La2Br5 (P21/m) by r²SCAN+rVV10 => stiffness coefficient c44 19.6 GPa, stiffness coefficient c55 18.4 GPa, stiffness coefficient c66 16.8 GPa, stiffness coefficient c15 -1.7 GPa, stiffness coefficient c25 -2.4 GPa, stiffness coefficient c35 -9.2 GPa
PdIrSe4 (P2/m) by r²SCAN+rVV10 => stiffness coefficient c11 75.7 GPa, stiffness coefficient c12 42.1 GPa, stiffness coefficient c13 46.6 GPa, stiffness coefficient c22 166 GPa, stiffness coefficient c23 55.6 GPa, stiffness coefficient c33 176 GPa
Sr2LuNbO6 double perovskite by r²SCAN => stiffness coefficient c44 87.3 GPa, stiffness coefficient c55 80.4 GPa, stiffness coefficient c66 91.3 GPa, stiffness coefficient c15 -1.0 GPa, stiffness coefficient c25 4.4 GPa, stiffness coefficient c35 -5.3 GPa
Ru2GaB (Cmcm) by r²SCAN => stiffness coefficient c11 422 GPa, stiffness coefficient c12 185 GPa, stiffness coefficient c13 164 GPa, stiffness coefficient c22 406 GPa, stiffness coefficient c23 187 GPa, stiffness coefficient c33 479 GPa